Computed values

With PBEsol, we obtain for alpha-Ti (space group P63/mmc) a lowest optical phonon at the zone centre (negative if imaginary) of 127.0 cm⁻¹.
With SevenNet-0+D3(BJ) (machine-learned potential), we obtain for an atomically thin sheet of WS2 a lowest optical phonon at the zone centre (negative if imaginary) of 214.4 cm⁻¹.
Calculations on hexagonal-diamond Ge (space group P63/mmc) (+2% uniaxial strain along [11-20]) with PBE yield a lowest optical phonon at the zone centre (negative if imaginary) of 52.75 cm⁻¹.
Calculations on TaSbO5 (space group I4mm) with PBE yield a lowest optical phonon at the zone centre (negative if imaginary) of -147.9 cm⁻¹.
Calculations on InScYN3 (space group P3m1) with MACE-MPA-0 (machine-learned potential) yield a lowest optical phonon at the zone centre (negative if imaginary) of 79.09 cm⁻¹.
Calculations on NbTa2Ge2Si4 (space group C2) with MACE-MPA-0 (machine-learned potential) yield a lowest optical phonon at the zone centre (negative if imaginary) of 113.7 cm⁻¹.
Calculations on TiSiC2 (space group P63mc) (-3% uniaxial strain along [1-100]) with PBE yield a lowest optical phonon at the zone centre (negative if imaginary) of 88.37 cm⁻¹.
Calculations on SnSi3 (space group R3m) with r2SCAN yield a lowest optical phonon at the zone centre (negative if imaginary) of 83.23 cm⁻¹.
With PBE, we obtain for HfSiO4 (space group F-43m) (-1.5% biaxial strain in the (001) plane) a lowest optical phonon at the zone centre (negative if imaginary) of -31.60 cm⁻¹, a mean electronic relative permittivity of 2.234, a long-wavelength refractive index (mean over directions) of 1.495 and a birefringence (extraordinary less ordinary index) of 0.017. In experiments on unstrained HfSiO4 (phase not stated), the electronic permittivity is 3.8.
With PBEsol, we obtain for BeCd3S3Se (space group R3m) a lowest optical phonon at the zone centre (negative if imaginary) of 50.23 cm⁻¹, a mean electronic relative permittivity of 6.526 and a long-wavelength refractive index (mean over directions) of 2.554.
With PBE, we obtain for In2Ca3 (space group P4/mbm) a lowest optical phonon at the zone centre (negative if imaginary) of 60.60 cm⁻¹.
Calculations on fluorite-type CoSi2 (space group Fm-3m) with GFN1-xTB (tight binding) yield a lowest optical phonon at the zone centre (negative if imaginary) of 309.2 cm⁻¹.
With MACE-MPA-0 (machine-learned potential), we obtain for Hf4S7Se (space group R3m) a lowest optical phonon at the zone centre (negative if imaginary) of 45.14 cm⁻¹.
With PET-OMat-S (machine-learned potential), we obtain for BaB2C6 (space group Amm2) a lowest optical phonon at the zone centre (negative if imaginary) of -52.13 cm⁻¹.
With PET-OMAD-S (machine-learned potential), we obtain for WTiZrSi6 (space group P2) a lowest optical phonon at the zone centre (negative if imaginary) of 127.0 cm⁻¹.
With SevenNet-0 (machine-learned potential), we obtain for alpha-cristobalite SiO2 (-1% uniaxial strain along [001]) a lowest optical phonon at the zone centre (negative if imaginary) of 36.40 cm⁻¹.
Calculations on Pd2ZnBi (space group Fm-3m) (on the lattice of Pd2AgBi) with PBE yield a lowest optical phonon at the zone centre (negative if imaginary) of 89.50 cm⁻¹.
Calculations on Bi2Se2ICl (space group Pmn21) with MACE-MPA-0+D3(BJ) (machine-learned potential) (remark: doubtful: it relaxed to a cell whose proportions differ from the given one's by over 8%) yield a lowest optical phonon at the zone centre (negative if imaginary) of 16.38 cm⁻¹.
With PBE+D3(BJ), we obtain for ordered W0.5Mo0.5O2 (space group P-6m2) (-3% biaxial strain in the (0001) plane) a lowest optical phonon at the zone centre (negative if imaginary) of 22.44 cm⁻¹.
Calculations on MgTe (space group P63mc) with MACE-MPA-0+D3(BJ) (machine-learned potential) yield a lowest optical phonon at the zone centre (negative if imaginary) of 26.99 cm⁻¹.
With SevenNet-l3i5 (machine-learned potential), we obtain for ordered InP0.6As0.4 (space group R3m) a lowest optical phonon at the zone centre (negative if imaginary) of 35.94 cm⁻¹.
Calculations on Ti2BiCsO6 (space group P4/mmm) with MACE-MPA-0 (machine-learned potential) yield a lowest optical phonon at the zone centre (negative if imaginary) of -220.5 cm⁻¹.
With r2SCAN, we obtain for ZrIrP2 (space group P4/nmm) a lowest optical phonon at the zone centre (negative if imaginary) of 62.92 cm⁻¹.
Calculations on ordered Sc0.5Ga0.5N (space group P3m1) (on the lattice of ScAlN2) with PBEsol yield a lowest optical phonon at the zone centre (negative if imaginary) of 146.4 cm⁻¹, a mean electronic relative permittivity of 6.535, a long-wavelength refractive index (mean over directions) of 2.556 and a birefringence (extraordinary less ordinary index) of -0.031.